DFT (r2SCAN) predicts that SnSiO4 (Pmn21) has a hole mass (harmonic mean over directions) of 1.603 m_e.
GW (G₀W₀@PBE) predicts that HfTiO4 (hafnium titanate) (I-4m2) (superlattice with 1/1 periodicity) has a computed band gap of 3.88 eV. As measured, HfTiO4 (orthorhombic, Pbcn) has an optical gap of 3.42 eV (nanostructure, nanocrystalline sputtered film, allowed indirect transition, optical transmission).
PBEsol+D3(BJ) predicts that Sn2MgI6 (P-31m) (remark: doubtful: it includes the strain energy of another functional's geometry) has a formation energy of -1.08 eV per atom.
DFT (r2SCAN) gives Nb2CN (P-6m2) (1 + 1 superlattice) a volume of 11.2 Å³ per atom.